{"compound": "Ta2N", "space_group": "P-31m", "system": "helium trapped by the tantalum vacancy, He in 3-fold N coordination", "method": "r²SCAN", "smallest ħω of the three localized He modes in a rigid host lattice [meV]": 47, "second-lowest of the three local vibrational mode energies of He (host atoms fixed) [meV]": 63, "highest of the three localised-mode energies of helium (frozen host) [meV]": 76}